Compound & Symmetry & Functional & Result \\
\hline
NbWMo$_2$S$_8$ & Pmm2 & revTPSS & density of states within about 0.4 eV of the Fermi energy 0.236 states/eV per atom \\
Si$_7$Ge$_4$Sn$_3$ & Cm & PBE & unit cell dimension a 17.90 angstrom; unit-cell parameter b 4.093 angstrom; unit-cell parameter c 10.04 angstrom; ρ 4.115 g cm⁻³; ⟨d$_{NN}$⟩ 2.449 angstrom; angle β between the conventional lattice vectors a and c 112.3 degrees \\